First-principles data

Calculations on Cs4AuHCl2 in P2/m with MACE-MPA-0 (machine-learned potential) yield a lowest optical phonon at the zone centre (negative if imaginary) of 28.85 cm⁻¹.
With DFT-r2SCAN, we obtain for Hg2Al in P21/m (on the lattice of Ag2Al) a lowest optical phonon at the zone centre (negative if imaginary) of 34.74 cm⁻¹.